crystal, case, functional, remark, Ta 4f XPS binding energy difference (solid vs. Fermi level minus gas-phase TaF5 vs. vacuum level) [eV], Ta 4f CLS vs. the average BE in the defect-free electrode interior [eV], initial-state contribution to the Ta 4f core-level shift relative to the mean line position inside the electrode without the defect [eV], contribution of final-state effects to the tantalum 4f XPS shift from the mean peak position inside the electrode of the defect-free system [eV]
TaN(001)/a-HfO2/TaN(001) stack with 4.8 extra O atoms per nm², Ta atom (bonded to 5 N at 2.17 to 2.27 Å and 1 Ta at 2.85 Å; 2.1 Å from the defect's centre; 4.5 Å into the electrode from the electrode's outer plane) at an N vacancy (4.4 Å into the electrode from the electrode's outer plane) in a stack, PBEsol ΔSCF on r²SCAN geometries, "atoms' shifts narrowly missed their lab check; one small model of the interface; the stack has a lower, rebuilt form", -11.72, -0.33, -0.46, 0.13